First-principles data

compound  space group  system  theory  remark  result
Ta5Nb2Ni6  R-3m  (10-11) surface, 12.5 Å film  HISS  doubtful: it includes the strain energy of another functional's geometry  surface energy per unit area 2.98 J/m2
MgHgZn2S4(11-20) surface  R3m, No. 160  7.8 Å thin film  r²SCAN+SOC  doubtful: it includes the strain energy of another functional's geometry  surface energy per unit area 0.41 J/m2
FeF2  C2/m, No. 12  -  HSE06  not the ground state; doubtful  computed Eg 2.72 eV
HfMo3Se2Te6  P3m1, No. 156  Cl incorporated on the Te sublattice (site 5 of 6), 1 out of 24  r²SCAN+rVV10  -  a 3.560 Å; c-axis lattice parameter 27.58 Å; ⟨d⟩ from the doped site to its 3 NNs 2.486 Å; volume change per atom -0.957 %